1. Rb3Nb2Br9 [P6_3/mmc]: r2SCAN+rVV10 CBM effective mass 16.00 m0
2. MgTiRhGa [F-43m]: r2SCAN meta-GGA electron occupation of the 4p subshell per gallium atom 3.0, normalized first moment of the occupied Ga 4p projected density of states about the VBM -2.76 eV